DFT results

With DFT (r2SCAN), we obtain for WAg3O3F3 [R3, #146] a formation energy per atom of -1.65 eV/atom.